{"formula": "Cu4PdPt4", "sg": "I4/mmm", "case": "neutral interstitial hydrogen atom, simulation box of 27 atoms", "xc": "HISS", "N(E) within ~0.4 eV of EF [states/eV per atom]": 0.353}